Calculated properties

Formula; System; Theory; Remark; Activation energy of the defect's diffusivity (charge +1, 100 to 400 °C) [eV]; Log10 of the diffusivity's Arrhenius prefactor in cm²/s (charge +1, 100 to 400 °C)
amorphous indium aluminum zinc oxide (In:Al:Zn = 3:1:2 in atomic ratio) with interstitial hydrogen; realization no. 5 of the 154-atom cell; HSE06 + transition-state theory with r2SCAN prefactors; "a learned potential made the glass; the activation energy is too high, to judge by measurements on In-Ga-Zn oxides"; 1.15; -2.0